Calculated properties

Formula	Case	Method	Remark	Result
pristine (0001) facet of α-phase Al2O3	surface Al atom (bonded to 3 O, and to Br of the adsorbate; 0.5 Å above the adsorbate-free surface's top heavy atom) beside reacted SiBr4 (split into Br3Si (on Al and O) and Br (on Al)), θ = 0.73 nm⁻²	PBEsol ΔSCF on r2SCAN+rVV10 geometries	its lab check passed, but had no case like this; its calibration, in a metal, may not carry over; other products may be lower	core-level Al 2p3/2 binding energy (from the vacuum level of the adsorbate-free surface, calibrated to one measured line) 77.77 eV
clean (110) surface of RuAl	surface Al atom (bonded to 6 Ru and 2 Al, and to Hf of the adsorbate; 0.3 Å below the adsorbate-free surface's top heavy atom) beside intact adsorbed HfCl4, θ = 1.00 nm⁻²	r2SCAN ΔSCF on r2SCAN+rVV10 geometries	its lab check passed, but had no case like this; its calibration, in a metal, may not carry over; at best metastable, as a reacted form is lower	core-level Al 2p3/2 binding energy (from the Fermi level, calibrated to one measured line) 71.17 eV